Simulation summary

Q: What does MS0 give for Sn₄Rh₄CaSr₃ [I4mm] (remark: doubtful: it includes the strain energy of another functional's geometry)?
A: The ΔH_mix relative to SrRhSn (P4/nmm) and CaRhSn (P4/nmm) is 1.592 meV/atom.